At the HSE06 on r2SCAN geometries level, an O atom (bonded to 1 In and 2 Ga; 3.76 Å from the defect) at an O vacancy (charge 0; the missing O was bonded to 1 In and 2 Ga; nearest metals Ga at 1.7 Å, In at 1.8 Å, Ga at 2.4 Å, Ga at 3.4 Å and Ga at 3.4 Å) in amorphous oxide of In and Ga in the atomic ratio 1:2 (remark: such values missed their lab check; a learned potential made the glass; it may ionize in a larger cell) shows a quadrupole coupling C_Q of ¹⁷O of 5.52 MHz.
At the DFT (r2SCAN) level, an O atom (bonded to 3 In and 1 Zn; 3.40 Å from the defect) at an O vacancy holding one H (charge +1; as H on metal; the missing O was bonded to 3 In and 1 Zn; nearest metals In at 2.2 Å, In at 2.3 Å, Zn at 2.7 Å, In at 2.7 Å and Zn at 3.6 Å) in amorphous In-Ga-Zn oxide (In:Ga:Zn = 10:1:1) (remark: such values missed their lab check; a learned potential made the glass) shows a quadrupole coupling C_Q of ¹⁷O of 2.25 MHz and a field-gradient asymmetry η of 0.77.
At the DFT (r2SCAN) level, an O atom (bonded to 3 Ga; 3.82 Å from the defect) at interstitial H (charge -1; as a hydroxyl; nearest metals Ga at 2.5 Å, Ga at 2.5 Å, Ga at 2.6 Å, Ga at 2.6 Å and Ga at 2.9 Å) in amorphous oxide of In and Ga in the atomic ratio 1:5 (remark: such values missed their lab check; a learned potential made the glass; metals trap two of the electrons, and in HSE06 such forms are almost never as stable as charge +1; includes a lasting rearrangement of the glass) shows a quadrupole coupling C_Q of ¹⁷O of 4.34 MHz and a field-gradient asymmetry η of 0.89.
At the HSE06 on r2SCAN geometries level, an O atom (bonded to 3 Ga; 3.24 Å from the defect) at an O vacancy holding two H (charge 0; as two H on metals; the missing O was bonded to 3 Ga; nearest metals Ga at 1.7 Å, Ga at 2.1 Å, Ga at 2.9 Å, Ga at 3.2 Å and Ga at 3.5 Å) in amorphous Ga2O3 (remark: such values missed their lab check; a learned potential made the glass) shows a quadrupole coupling C_Q of ¹⁷O of 5.68 MHz.
According to LAK on r2SCAN geometries, an O atom (bonded to 2 Ga and 1 Zn; 2.77 Å from the defect) at an O vacancy holding one H (charge +1; as H on metal; the missing O was bonded to 3 Ga; nearest metals Ga at 1.8 Å, Ga at 1.9 Å, Ga at 2.5 Å, Zn at 3.4 Å and Zn at 3.6 Å) in amorphous oxide of Ga and Zn in the atomic ratio 1:2 (remark: such values missed their lab check; a learned potential made the glass; includes a lasting rearrangement of the glass) has a quadrupole coupling C_Q of ¹⁷O of 4.88 MHz.
At the DFT (r2SCAN) level, an O atom (bonded to 2 In and 1 Ga at 1.83 to 2.13 Å) in amorphous In-Ga-Zn oxide (In:Ga:Zn = 2:1:3) (defect-free, quenched sample 3) (remark: such values missed their lab check; a learned potential made the glass) shows a quadrupole coupling C_Q of ¹⁷O of 5.53 MHz and a field-gradient asymmetry η of 0.42.
According to LAK on r2SCAN geometries, an O atom (bonded to 3 Ga; 2.22 Å from the defect) at an O vacancy (charge 0; the missing O was bonded to 2 Ga and 1 Zn; nearest metals Ga at 1.4 Å, Zn at 1.9 Å, Ga at 2.0 Å, Ga at 3.3 Å and Ga at 3.4 Å) in amorphous oxide of Ga and Zn in the atomic ratio 1:1 (remark: such values missed their lab check; a learned potential made the glass) has a quadrupole coupling C_Q of ¹⁷O of 5.99 MHz.
According to DFT (r2SCAN), an O atom (bonded to 3 In at 2.07 to 2.15 Å) in amorphous oxide of In and Zn in the atomic ratio 5:1 (pristine structure from quench run 6) (remark: such values missed their lab check; a learned potential made the glass) has a quadrupole coupling C_Q of ¹⁷O of 4.10 MHz and a field-gradient asymmetry η of 0.84.
According to LAK on r2SCAN geometries, an O atom (bonded to 2 In, 1 Ga and 1 Zn; 3.57 Å from the defect) at interstitial H (charge +1; as a hydroxyl; nearest metals Ga at 2.4 Å, Zn at 2.7 Å, In at 2.7 Å, Ga at 2.8 Å and In at 3.2 Å) in a-InGaZnO (In:Ga:Zn = 3:2:1) (remark: such values missed their lab check; a learned potential made the glass) has a quadrupole coupling C_Q of ¹⁷O of -2.49 MHz.
At the DFT (r2SCAN) level, an O atom (bonded to 2 In and 2 Zn at 2.01 to 2.10 Å) in amorphous oxide of In and Zn in the atomic ratio 2:1 (pristine structure from quench run 5) (remark: such values missed their lab check; a learned potential made the glass) shows a quadrupole coupling C_Q of ¹⁷O of 2.30 MHz and a field-gradient asymmetry η of 0.85.
According to DFT (r2SCAN), an O atom (bonded to 2 Ga and 1 Zn at 1.87 to 1.94 Å) in amorphous oxide of Ga and Zn in the atomic ratio 2:1 (pristine structure from quench run 4) (remark: such values missed their lab check; a learned potential made the glass) has a quadrupole coupling C_Q of ¹⁷O of 5.31 MHz and a field-gradient asymmetry η of 0.26.
At the LAK on r2SCAN geometries level, an O atom (neighbours In at 2.03 Å (which has 5 O), In at 2.04 Å (5 O), In at 2.16 Å (6 O); 3.88 Å from the defect) at an O vacancy (charge 0; the missing O was bonded to 1 In and 2 Ga; nearest metals In at 1.4 Å, Ga at 1.8 Å, Ga at 2.3 Å, In at 3.5 Å and In at 3.5 Å) in a-InGaZnO (In:Ga:Zn = 3:1:1) (remark: such values missed their lab check; a learned potential made the glass; it may ionize in a larger cell) shows a quadrupole coupling C_Q of ¹⁷O of 5.38 MHz and a field-gradient asymmetry η of 0.15.
At the HSE06 on r2SCAN geometries level, an O atom (bonded to 2 In and 1 Ga at 1.84 to 2.18 Å) in amorphous oxide of In and Ga in the atomic ratio 2:1 (pristine structure from quench run 6) (remark: such values missed their lab check; a learned potential made the glass; the sign means little, as η is near 1) shows a quadrupole coupling C_Q of ¹⁷O of -4.06 MHz.
At the DFT (r2SCAN) level, an O atom (bonded to 1 In, 1 Ga and 2 Zn at 1.97 to 2.22 Å) in a-InGaZnO (In:Ga:Zn = 1:2:1) (pristine structure from quench run 8) (remark: such values missed their lab check; a learned potential made the glass) shows a quadrupole coupling C_Q of ¹⁷O of 2.45 MHz and a field-gradient asymmetry η of 0.05.
At the DFT (r2SCAN) level, an O atom (bonded to 2 Ga and 1 Zn at 1.87 to 1.99 Å) (the lower in coupling of 2 such) in amorphous Ga-Zn oxide (Ga:Zn = 5:1) (defect-free, quenched sample 7) (remark: such values missed their lab check; a learned potential made the glass) shows a quadrupole coupling C_Q of ¹⁷O of -3.98 MHz and a field-gradient asymmetry η of 0.65.
According to LAK on r2SCAN geometries, an O atom (bonded to 2 Ga; to 1 In and 2 Ga without the defect; 3.87 Å from the defect) at interstitial H (charge -1; as a hydroxyl; nearest metals Ga at 2.3 Å, Zn at 2.6 Å, Ga at 2.6 Å, In at 2.8 Å and Zn at 2.9 Å) in a-InGaZnO (In:Ga:Zn = 1:4:1) (remark: such values missed their lab check; a learned potential made the glass; metals trap two of the electrons, and in HSE06 such forms are almost never as stable as charge +1; includes a lasting rearrangement of the glass) has a quadrupole coupling C_Q of ¹⁷O of 5.02 MHz.